With r²SCAN, we obtain for the rock-salt NaBr (001) surface (11.9 Å thick film) (remark: doubtful: it includes the strain energy of another functional's geometry) a surface energy per unit area of 0.17 J/m2. In experiments on the (001) surface of NaBr (Fm-3m), the surface energy is 0.178 J/m² ((001) face, extrapolated to 0 K, cleavage or contact angle).
Calculations on the KCuS2 (100) surface (Cmcm) (10.8 Å thick film) with PBEsol yield a surface energy per unit area of 0.20 J/m2.
Calculations on the Ag4Te3 (10-11) surface (R-3m) (3.6 Å thick film) with PBEsol yield a surface energy per unit area of 0.36 J/m2.
Calculations on the ThCu2Ge2 (100) surface (I4/mmm) (6.2 Å thick film) with PBEsol yield a surface energy per unit area of 1.66 J/m2.